Calculated properties

Compound, Space group, Case, Method, Remark, Result
CuCl(110), -, "reaction Cu* + Cl* + Hacac(g) → Cu(acac)* + HCl(g) at a top Cu atom (originally bonded to 3 Cl), 1.60 nm² cell", RPBE//r2SCAN+rVV10, "not checked against measurements; the whole slab distorted, so it may not be the real surface", reaction energy of ligand uptake 1.52 eV
the gas-phase ion-pair formation e⁻ + LaEt2(OH) → LaEt(OH)⁺ (rearranged) + C2H5⁻ + e⁻, -, -, r2SCAN-D4//ωB97X-D3(BJ), not checked against measurements, reaction threshold energy from thermochemistry at 0 K 7.52 eV
orthorhombic titanium silicide TiSi, "Pnma, #62", "sulfur diffusing interstitially, along [001], the slowest diffusion direction", PBEsol + harmonic transition-state theory on rescaled r2SCAN geometries and vibrations, "not checked against measurements; most of the impurity would be trapped at vacancies, so a measured diffusivity would be lower", "base-10 logarithm of the diffusivity D (m²/s) at 100 °C -37.1; base-10 logarithm of the diffusivity D (m²/s) at 400 °C -23.2; base-10 logarithm of the diffusivity D (m²/s) at 800 °C -16.8; diffusion activation energy Q (from the slope of the Arrhenius plot at 400 °C) 2.30 eV; log10 D0 (D0 in m²/s, T = 400 °C) -6.1"
Si at the Σ19 (116)[1-10] symmetric tilt grain boundary in bcc W, -, one solute atom per 0.62 nm², RPBE, only its sign in r2SCAN was checked against measurements, "Rice-Wang embrittlement energy per solute atom, signed negative for embrittlers and positive for cohesion enhancers, solute at its lowest-energy site on either fracture surface -0.58 eV"
In adatom at a close-packed Ir(100) step, -, -, transition-state theory on r2SCAN+rVV10, this method missed its lab check on barriers, rate constant k(25 °C) per path for hops along the step's lower edge 54000 s⁻¹; rate constant k(100 °C) per path for hops along the step's lower edge 1.9e+06 s⁻¹; rate constant k(250 °C) per path for hops along the step's lower edge 1.1e+08 s⁻¹; rate constant k(400 °C) per path for hops along the step's lower edge 1.1e+09 s⁻¹
a-As₂Se₃, -, "one CO molecule, at the migration bottleneck of one glass model, centred 2.24 Å from the nearest atom before gas insertion, tightest contact 2.77 Å from guest C to host As", r2SCAN on r2SCAN+rVV10 geometries, "not checked against measurements; a learned potential made the glass; one of the path's saddles is unconfirmed, so the barrier may be too low; a lower path may be missing", "gas permeation barrier, taken as the maximum insertion energy along the easiest path through the glass with respect to the free gas 1.14 eV; energy barrier for diffusion along the easiest path through the glass (highest point minus lowest-energy site) 1.05 eV"
a-Al₃O₃N, -, "reaction Al-N + NH3 → Al-NH2 + H-N of one molecule with one Al-N bond, at one 1.88 Å bond picked for a low transition state and for a low product, with the attacked Al bonded to 4 O and 1 N, and the leaving N to 4 Al at angles of 89°, 109° and 110° to the bond", PBE0-D3(BJ) on r2SCAN+rVV10 geometries, not checked against measurements; a learned potential made the glass; other bonds change too; the search is unsure in glasses with a metal, initial-state energy (molecule next to the bond) referenced to the free gas and the bare glass 0.24 eV
non-crystalline Ga-Zn oxide of metal composition Ga:Zn = 1:2, -, "Zn atom (with a share of the trapped electrons; neighbours O at 1.96, 2.01 and 2.16 Å; nearest metal Ga at 2.61 Å; 1.9 Å from the defect) at an O vacancy holding one H (charge -1; as H on metal; the missing O was bonded to 1 Ga and 3 Zn; nearest metals Ga at 1.7 Å, Zn at 1.9 Å, Zn at 2.1 Å, Zn at 2.3 Å and Ga at 3.5 Å)", r2SCAN, "a learned potential made the glass; metals trap two of the electrons, and in HSE06 such forms are almost never as stable as charge +1", increase in s-electron count within the atomic sphere relative to the same atom without the defect 0.05